Calculated properties

With GW (G0W0@PBEsol), we obtain for wolframite-type GaNbO4 a calculated Eg of 4.77 eV. With r2SCAN+SOC, we obtain for the (10-10) surface of HfIrIn in P-62m (8.8 Å film) a surface energy σ of 1.90 J m-2. Calculations on the (11-20) face of trigonal GaGeY in P3m1, trigonal (4.1 Å slab) with DFT-PBEsol yield a work function Φ of 4.28 eV. With r2SCAN+D3(BJ), we obtain for neutral Li_i in orthorhombic Ba2Lu2O5 in Ima2, orthorhombic (36-site supercell) a calculated widest DOS gap near the Fermi level EF of 1.702 eV and a calculated E_gap (HOMO-LUMO) of 0.345 eV. With DFT-HSE06, we obtain for rhombohedral MnPdTe2 in R3m, rhombohedral a calculated Eg of 0.00 eV. With DFT-PBEsol, we obtain for Nb_Ti in monoclinic N6Sc3TaTi2 in C2/m, monoclinic (1-in-6 replacement) a substitution energy E_sub of 1.26 eV. Calculations on the (010) surface of Cd5SSe2Te2 in Cm (4.4 Å film) with HISS yield a conduction band minimum below the vacuum level of 3.31 eV. Calculations on the (1 1 0) face of tetragonal SbSc2Te in P4/mmm, tetragonal (8.7 Å slab) with r2SCAN+SOC (remark: doubtful) yield a N(E) within ~0.2 eV of EF of 0.462 states/eV per atom. With DFT-PBEsol, we obtain for Zr substituting for Hf in Hf2Ta3Nb3C8 in C2/m (1 in 4) a substitution energy E_sub of 0.14 eV. Calculations on the (10-10) face of hexagonal GeZr2 in P-62m, hexagonal (19.2 Å slab) with SOGGA yield a work function Φ of 3.62 eV. Calculations on F_N (site 3 of 3) in trigonal C3N3NbTi5 in P3m1, trigonal (1-in-12 replacement) with DFT-PBEsol yield a N(E) within ~0.4 eV of EF of 0.341 states/eV per atom. Calculations on the (1 1 0) face of orthorhombic GdRhSi in Pnma, orthorhombic (7.3 Å slab) with DFT-r2SCAN yield a total magnetic moment per atom of 2.50 μB/atom. Calculations on Sc substituting for In in chalcopyrite AgInS2 in I-42d (1 in 8) with DFT-PBEsol yield an a of 5.791 Å, a unit cell dimension c of 11.34 Å, a mean dopant-site bond length (CN = 4) of 2.444 Å and a relative change in volume per atom of -0.358 %. Calculations on a neutral Ru-on-Al antisite in TiNb2Ru4Al in R-3m (32-atom cell) with MS0 yield a N(E) within ~0.4 eV of EF of 0.387 states/eV per atom. With DFT-PBEsol, we obtain for the (1 1 0) face of tetragonal N4VZr4 in I4/m, tetragonal (9.8 Å slab) a calculated Eg of 0.00 eV. Calculations on the (110) surface of TiTa2Mo3 in P4/mmm (4.5 Å film) with DFT-r2SCAN yield a work function Φ of 4.60 eV.